Q: What does r2SCAN+rVV10 give for LaBr<sub>3</sub>(ClO<sub>2</sub>)<sub>2</sub> (P2/m)?
A: The density is 3.58 g/cm³, the energy above competing phases is 422 meV/atom and the cohesive energy is 2.98 eV/atom.

Q: What does HSE06+TS (on r2SCAN+rVV10's structures) give for β-V2O5 (P21/m) (scheme: MBD-FI, parts: layers)?
A: The exfoliation energy in HSE06+TS is 37.3 meV/Å².